formula	space group	system	functional	remark	CBM depth below vacuum [eV]	lab value
Zn2HgBeS4 (11-20) surface	R3m	5.6 Å film	DFT (PBEsol)	-	4.0	-
Ca4GeS5	-	(100) film, about 9 Å thick (on the ordered crystal's own axes)	BLYP	-	1.8	-
PtSrTeO6 (11-20) surface	P312	10.5 Å film	TM	-	4.9	-
Ga2Te5	C2/m	atomically thin sheet, 1 layer	rVV10	-	4.2	-
AgBaAsTe3 (110) surface	P2_1/m	7.8 Å film	r2SCAN meta-GGA	-	3.3	-
Cr2MnO8	-	atomically thin sheet	HSE06 hybrid DFT	-	6.9	-
In2Al2PAs3	P3m1	(11-20) surface, 8.2 Å film	HSE06 hybrid DFT	-	3.5	-
ZrSHBr	-	neutral Br vacancy in a sheet, 48-atom cell	HSE06 hybrid DFT	doubtful	5.3	-
Hg3Cd2Te5 (100) surface	Imm2	9.2 Å film	HSE06 hybrid DFT	-	3.9	-
Pb3S2Se (010) surface	Immm	12.0 Å film	HSE06 hybrid DFT	-	3.0	-
SnZr4Se10	-	atomically thin sheet	DFT-LDA	-	5.7	-
Bi2Si2O7 (110) surface	C2/m	11.1 Å film	DFT (PBEsol)	-	3.4	-
SnS	P4/nmm	(001) surface, 11.5 Å film	MVS	-	3.5	SnS (Pnma): electron affinity 3.65 eV (single crystal, 300 K, XPS and IPES)
TiSiO4 (010) surface	Cmmm	9.4 Å film	r2SCAN meta-GGA	-	6.7	-
Hf3Ti2S2Se8	C2/m	sheet, 1 layer	HSE06+D3(BJ)	doubtful: this k-mesh is coarse for a metal	5.1	-
HfInAgS3 (110) surface	Cmcm	7.0 Å film	DFT (PBEsol)	-	4.3	-
HfSeTe (110) surface	F-43m	11.0 Å film	MS2	-	5.2	-
SrNiF6	R-3m	(11-20) surface, 10.7 Å film	DFT (PBEsol)	-	7.6	-
SrPSe3 (100) surface	P2_1/c	11.5 Å film	DFT (PBEsol)	-	3.3	-
KCNSe (010) surface	P2_1/c	7.5 Å film	BEEF-vdW	-	2.3	-
AlP3	R-3m	(10-11) surface, 10.2 Å film	r²SCAN+rVV10	-	3.9	-
Pd3Tl2Se4 (001) surface	Fmmm	12.0 Å film	DFT-LDA	-	4.3	-
HgAg2GeSe4 (100) surface	I-42m	11.8 Å film	r²SCAN+D3(BJ)	-	5.1	-
Ga4AlAsSb4	Cm	(010) surface, 6.4 Å film	r2SCAN meta-GGA	-	4.7	-